Calculated properties

r2SCAN predicts that RbScSe2 (R-3m) has a shear modulus of 27 GPa and a Young's modulus of 68 GPa.
r2SCAN predicts that NaSrAsO4 (P61) has a shear modulus of 29 GPa and a Young's modulus of 74 GPa.
r2SCAN gives Ga$_{5}$Ni$_{3}$Sc$_{2}$ (Cmc2$_{1}$) a shear modulus of 47 GPa and a Young's modulus of 125 GPa.
r2SCAN predicts that NiTi$_{2}$ (Fd$\bar{3}$m) has a shear modulus of 51 GPa and a Young's modulus of 137 GPa.
r2SCAN gives Al$_{3}$Mn$_{4}$ (C2/m) a shear modulus of 56 GPa and a Young's modulus of 135 GPa.
r²SCAN+U predicts that V$_{2}$Sr$_{3}$O$_{7}$ (I4/mmm) has a shear modulus of 88 GPa and a Young's modulus of 221 GPa.
r2SCAN predicts that Sc$_{5}$CS$_{4}$ (I4/m) has a shear modulus of 72 GPa and a Young's modulus of 177 GPa.
r2SCAN predicts that FeMn$_{5}$ (Cmmm) has a shear modulus of 57 GPa and a Young's modulus of 139 GPa.
r2SCAN predicts that double perovskite Ba2FeMoO6 (Fm-3m) has a shear modulus of 83 GPa and a Young's modulus of 213 GPa.
r2SCAN gives Ni$_{7}$Mn (P4/mmm) a shear modulus of 102 GPa and a Young's modulus of 261 GPa.
r2SCAN gives Nb$_{3}$N$_{2}$ (Immm) a shear modulus of 120 GPa and a Young's modulus of 313 GPa.
r²SCAN+rVV10 predicts that ZrAsTe (Immm) has a shear modulus of 48 GPa and a Young's modulus of 117 GPa.
r²SCAN+rVV10 gives AlGaCdS$_{4}$ (I$\bar{4}$) a shear modulus of 24 GPa and a Young's modulus of 60 GPa.
r2SCAN predicts that BaSr$_{2}$As$_{2}$O$_{8}$ (R$\bar{3}$m) has a shear modulus of 42 GPa and a Young's modulus of 108 GPa.
r²SCAN+rVV10 predicts that Al$_{2}$MgTe$_{4}$ (I$\bar{4}$) has a shear modulus of 17 GPa and a Young's modulus of 44 GPa.
r²SCAN+U predicts that Fe$_{4}$CdMgO$_{8}$ (F$\bar{4}$3m) has a shear modulus of 61 GPa and a Young's modulus of 164 GPa.
r²SCAN+rVV10 predicts that SnAl$_{2}$O$_{4}$ (Ama2) has a shear modulus of 36 GPa and a Young's modulus of 92 GPa.
r2SCAN gives Mn$_{3}$NdSr$_{2}$O$_{9}$ (C2/c) a shear modulus of 89 GPa and a Young's modulus of 229 GPa.
r2SCAN gives RuSr$_{3}$LiO$_{6}$ (R$\bar{3}$c) a shear modulus of 57 GPa and a Young's modulus of 144 GPa.
r²SCAN+rVV10 predicts that K$_{2}$CN$_{2}$ (C2/m) has a shear modulus of 15 GPa and a Young's modulus of 39 GPa.
r²SCAN+rVV10 predicts that Al$_{2}$SiS (I$\bar{4}$2d) has a shear modulus of 38 GPa and a Young's modulus of 97 GPa.
r2SCAN gives Ga$_{2}$K$_{3}$As$_{2}$ (Immm) a shear modulus of 15.3 GPa and a Young's modulus of 38 GPa.
r²SCAN+U predicts that Fe$_{3}$MnBi$_{4}$O$_{12}$ (P1) has a shear modulus of 46 GPa and a Young's modulus of 120 GPa.
r2SCAN gives SnCoZr (P$\bar{6}$2m) a shear modulus of 78 GPa and a Young's modulus of 197 GPa.
r2SCAN predicts that ZrHfSeS$_{5}$ (Pm) has a shear modulus of 18 GPa and a Young's modulus of 46 GPa.
r2SCAN gives Ti$_{8}$O$_{13}$ (C2/m) a shear modulus of 81 GPa and a Young's modulus of 213 GPa.
r2SCAN gives IrY$_{3}$Ge$_{3}$ (C2/m) a shear modulus of 57 GPa and a Young's modulus of 144 GPa.
r²SCAN+rVV10 predicts that Sc$_{2}$Cu$_{2}$Sr$_{3}$O$_{5}$S$_{2}$ (I4/mmm) has a shear modulus of 52 GPa and a Young's modulus of 133 GPa.
r²SCAN+rVV10 predicts that Ba$_{2}$GeTe$_{2}$Se$_{2}$ (P2$_{1}$/m) has a shear modulus of 15 GPa and a Young's modulus of 38 GPa.
r2SCAN gives Dy2Mo2O7 (Fd-3m) a shear modulus of 88 GPa and a Young's modulus of 231 GPa.
r2SCAN predicts that CaB$_{2}$C$_{2}$ (I4/mcm) has a shear modulus of 103 GPa and a Young's modulus of 248 GPa.
r2SCAN gives Ag$_{6}$SrGe$_{2}$ (P4/mmm) a shear modulus of 27 GPa and a Young's modulus of 72 GPa.